First-principles data

r2SCAN with HSE06 band edges predicts that ZrSi2 on SiGe(001) has an electron barrier of 0.64 eV and a hole barrier of 0.39 eV.
r2SCAN+rVV10 with HSE06 band edges predicts that hexagonal CdS(10-10) on cubic SrZrO3(100) has a valence offset (film less substrate) of 0.77 eV and a conduction offset (film less substrate) of -1.89 eV.
r2SCAN with HSE06 band edges gives the Pt5Ga3–3C-SiC(001) interface (remark: this method failed its lab check) an electron barrier of 0.68 eV and a hole barrier of 1.54 eV.
r2SCAN with HSE06 band edges predicts that the ErSi–GaAs(001) interface (remark: this method failed a lab check: a barrier's change between two contacts on one III–V crystal; this method failed a lab check: a barrier's change between two nitrides or other such compounds on Si or Ge; 4f levels left out) has an electron barrier of 0.54 eV and a hole barrier of 0.68 eV.